DFT results

Calculations on carbon on the nitrogen site (C_N) (next to 3 Hf and 3 Zr) in Hf3Zr4TiN8 (R-3m) (1 in 16) with r2SCAN meta-GGA yield a cell length a of 6.407 Å, a c lattice constant of 15.74 Å, a ⟨d_NN⟩ (dopant site, 6-fold coordination) of 2.255 Å and a relative change in mean atomic volume of 0.550 %.
Calculations on a neutral N vacancy (site 4 of 7) in Sc4In2AlN7 (Imm2) (28-atom cell, from the pure elements) with optB88-vdW (remark: doubtful: it includes the strain energy of another functional's geometry) yield an energy of formation of 3.3 eV.
With DFT-LDA, we obtain for Sc3MnAl3Si2 (P-62m) (remark: not the ground state) a magnetic moment of 0.1 μB per atom.
With mBEEF, we obtain for K2Ag2TiS4 (P1) (remark: doubtful: it includes the strain energy of another functional's geometry) an E_f of -1.0 eV/atom.
Calculations on nickel on the germanium site (Ni_Ge) in A15 Mo3Ge (Pm-3n) (1 in 8) with r²SCAN-L (remark: doubtful: it includes the strain energy of another functional's geometry) yield a substitutional energy of 0.3 eV.
Calculations on Pb2SnSTe2(11-20) (P-3m1) (4.4 Å film) with vdW-DF2 (remark: doubtful: it includes the strain energy of another functional's geometry) yield a specific surface energy of 0.2 J/m^2.
Calculations on YSc2Zn (P4mm) with r2SCAN meta-GGA yield a cell length a of 3.407 Å and a c lattice constant of 8.264 Å.
With r²SCAN+SOC, we obtain for a neutral Y-on-La antisite (site 5 of 5) in La12Y3Sc (P4/mmm) (32-atom cell, from the pure elements) (remark: doubtful: it includes the strain energy of another functional's geometry) an energy of formation of 0.1 eV.
With r²SCAN+D3(BJ), we obtain for HfSnS2Se2 (P3m1) a cell length a of 3.724 Å and a c lattice constant of 24.30 Å.
With HSE12s, we obtain for Cd5STe4(100) (I-4m2) (4.5 Å film) an IP of 5.9 eV.
Calculations on In2PAs (P4/mmm) with r2SCAN meta-GGA yield a cell length a of 3.956 Å, a c lattice constant of 5.590 Å, a ρ_calc of 6.369 g/cm3, an average nearest-neighbor distance of 2.795 Å and a minimum interatomic distance of 2.795 Å.
With DFT (PBEsol), we obtain for nickel on the iron site (Ni_Fe) in Sc2FePt (Fm-3m) (1 in 8) a substitutional energy of -0.7 eV.
With r2SCAN meta-GGA, we obtain for yttrium on the indium site (Y_In) in Ni3Sn-type Ti3In (1 in 6) a DOS within ~0.4 eV of E_F of 1.135 states/eV per atom.
Calculations on ZrTaW14 (Cmmm) with r²SCAN+SOC yield a DOS within ~0.4 eV of E_F of 0.368 states/eV per atom.
Calculations on MgRuO4 (Pnc2) with r²SCAN+D3(BJ)-ATM yield a DOS within ~0.4 eV of E_F of 0.621 states/eV per atom.
With DFT (PBEsol), we obtain for the (11-20) surface of VMo2C2 (R-3m) (8.9 Å film) a DOS within ~0.2 eV of E_F of 0.680 states/eV per atom.
With optB88-vdW, we obtain for LaSbO4 (I41/a) (remark: doubtful) a hole eff. mass (directional harmonic avg.) of 3.495 mₑ.
With SCAN+rVV10, we obtain for Ca2MgPd2(100) (Immm) (10.8 Å film) a DOS within ~0.2 eV of E_F of 0.456 states/eV per atom.
Calculations on SrLa2SnO6 (P2_1/c) with HSE06 hybrid DFT yield a minimum interatomic distance of 2.028 Å.
Calculations on the (10-10) surface of ZrNiAuAl (P-3m1) (3.7 Å film) with r2SCAN meta-GGA yield a specific surface energy of 2.2 J/m^2.
Calculations on Ga substituting for Al in MgAl2Se4 (P-42m) (1 in 8) with optB88-vdW (remark: doubtful: it includes the strain energy of another functional's geometry) yield a substitutional energy of 1.0 eV.
Calculations on neutral antisite arsenic on the zirconium sublattice (As_Zr) (15-fold site) in HfZr2Pd4As4 (P1) (33-atom cell) with r2SCAN meta-GGA yield an average outward relaxation of the first-neighbor shell around the defect of 0.022 Å and a maximum change in position of a host atom of 0.385 Å.
Calculations on Sc5ZrIn4(110) (P4/mmm) (4.6 Å film) with vdW-DF3-opt1 yield a DOS within ~0.2 eV of E_F of 1.274 states/eV per atom.
Calculations on Sc9Al3O2 (P-3m1) with AM05 yield a DOS within ~0.4 eV of E_F of 0.842 states/eV per atom.